{"formula": "Mg2AgInS4", "sg": "Cm", "xc": "PBEsol", "remark": "doubtful", "direction-averaged optical dielectric constant": 6.012, "static refractive index n(0) averaged over directions": 2.452}
{"formula": "NaCuC2", "sg": "P4/mmm", "xc": "PBEsol+D3(BJ)", "remark": "doubtful", "direction-averaged optical dielectric constant": 4.461, "static refractive index n(0) averaged over directions": 2.112}
{"formula": "Ac2O2BrCl", "sg": "P4mm", "xc": "r2SCAN", "direction-averaged optical dielectric constant": 3.904, "static refractive index n(0) averaged over directions": 1.976, "birefringence (ne − no)": -0.038}
{"formula": "RbCdInBr6", "sg": "P312", "xc": "PBEsol", "direction-averaged optical dielectric constant": 3.295, "static refractive index n(0) averaged over directions": 1.815}
{"formula": "Cu3Al2InSe6", "sg": "C2", "xc": "r2SCAN+D3(BJ)", "remark": "doubtful", "direction-averaged optical dielectric constant": 6.774, "static refractive index n(0) averaged over directions": 2.603}
{"formula": "Ba2In2O5", "sg": "P4/mmm", "xc": "BLYP", "remark": "doubtful", "direction-averaged optical dielectric constant": 5.117, "static refractive index n(0) averaged over directions": 2.262}
{"formula": "BiNO4", "sg": "Aem2", "xc": "SG4", "direction-averaged optical dielectric constant": 4.105, "static refractive index n(0) averaged over directions": 2.026}
{"formula": "MgZn5Ge3O12", "sg": "P1", "xc": "r2SCAN+D3(BJ)-ATM", "direction-averaged optical dielectric constant": 3.173, "static refractive index n(0) averaged over directions": 1.781}
{"formula": "AgCuAl2Te4", "sg": "I-42m", "xc": "SOGGA", "remark": "doubtful", "direction-averaged optical dielectric constant": 10.15, "static refractive index n(0) averaged over directions": 3.186}
{"formula": "Rb2KCu3AsP", "sg": "R3m", "xc": "PBEsol", "direction-averaged optical dielectric constant": 7.176, "static refractive index n(0) averaged over directions": 2.679}
{"formula": "RaSr3S4", "sg": "Cmmm", "xc": "GAM", "direction-averaged optical dielectric constant": 4.284, "static refractive index n(0) averaged over directions": 2.070}
{"formula": "CsPbAs", "sg": "R3m", "xc": "SG4", "remark": "doubtful", "direction-averaged optical dielectric constant": 12.16, "static refractive index n(0) averaged over directions": 3.487}
{"formula": "Zn2GaPN4", "sg": "Pmn21", "xc": "r2SCAN+D3(BJ)-ATM", "direction-averaged optical dielectric constant": 5.058, "static refractive index n(0) averaged over directions": 2.249}
{"formula": "Mg4HgPbSe4Te2", "sg": "Cm", "xc": "EV93", "direction-averaged optical dielectric constant": 6.043, "static refractive index n(0) averaged over directions": 2.458}
{"formula": "Rb6TeSF2", "sg": "Fm-3m", "xc": "PBEsol", "direction-averaged optical dielectric constant": 3.652, "static refractive index n(0) averaged over directions": 1.911, "birefringence (ne − no)": 0.000}
{"formula": "Mg2AlGa3O8", "sg": "Cm", "xc": "r2SCAN", "direction-averaged optical dielectric constant": 3.404, "static refractive index n(0) averaged over directions": 1.845}